{"formula": "AuK2Sb", "sg": "Cmcm, no. 63", "xc": "DFT-PBE", "V/N [Å³ per atom]": 35.1}
{"formula": "CsB3O5", "sg": "Cc", "case": "start: r²SCAN", "xc": "GW (G₀W₀@r2SCAN)", "computed electronic band gap [eV]": 8.49, "measured": "CsB3O5 (P212121): optical gap 7.42 eV (absorption edge)"}
{"formula": "VCaO3", "sg": "P2_1/c, no. 14", "xc": "r2SCAN+U", "formation energy from the elements [eV per atom]": -2.94}
{"formula": "CeMoSi", "sg": "Pmmn", "xc": "DFT-r2SCAN", "total magnetic moment per atom [μB per atom]": 0.47}
{"formula": "SnAs2S", "sg": "R3m, no. 160", "xc": "r2SCAN+rVV10", "total magnetic moment per atom [μB per atom]": 0.00}
{"formula": "MoKCl4", "sg": "P-1, no. 2", "xc": "r2SCAN+rVV10", "computed Eg (direct) [eV]": 2.36}
{"formula": "LiPaO3", "sg": "R3c", "xc": "DFT-r2SCAN", "total magnetic moment per atom [μB per atom]": 0.00}
{"formula": "PdBi2", "sg": "Pa-3", "xc": "DFT-r2SCAN", "mass density [g/cm³]": 11.21, "ΔE vs. competing phases [meV/atom]": 28, "cohesive energy per atom [eV per atom]": 3.07, "total density of states (TDOS) at EF [per eV per atom]": 0.37, "measured": "PdBi2 (α, C2/m): density 11.65 g/cm³ (X-ray density)"}
{"formula": "Fe2MnSe4", "sg": "I222, no. 23", "case": "transition: Néel", "xc": "r2SCAN fit to orders", "mean-field Néel temperature T_N from energy mapping [K]": 2055, "paramagnetic Curie temperature θp by total-energy mapping of magnetic orders [K]": -1410}
{"formula": "SmO2H2Br", "sg": "P2_1/m, no. 11", "xc": "vdW-DF-cx", "remark": "4f levels left out", "computed electronic band gap [eV]": 4.08}
{"formula": "Ba2La6O11", "sg": "R-3m", "xc": "DFT-HSE06", "computed electronic band gap [eV]": 4.08}
{"formula": "Sn6Ir7Sc4", "sg": "Im-3m, no. 229", "xc": "DFT-PBE", "mass density [g/cm³]": 11.69, "ΔE vs. competing phases [meV/atom]": 13, "cohesive energy per atom [eV per atom]": 5.72, "total density of states (TDOS) at EF [per eV per atom]": 0.42}
{"formula": "BiUO4", "sg": "R-3m", "xc": "r2SCAN+U", "formation energy from the elements [eV per atom]": -2.62}
{"formula": "Na5IO6", "sg": "C2/m", "xc": "DFT-PBE", "total magnetic moment per atom [μB per atom]": 0.00}
{"formula": "Ti2CN", "sg": "Fd-3m", "xc": "DFT-PBE", "mass density [g/cm³]": 5.12, "ΔE vs. competing phases [meV/atom]": -14, "cohesive energy per atom [eV per atom]": 7.23, "total density of states (TDOS) at EF [per eV per atom]": 0.34}
{"formula": "SrOs2O6", "sg": "C2/m", "xc": "DFT-r2SCAN", "total magnetic moment per atom [μB per atom]": 0.00}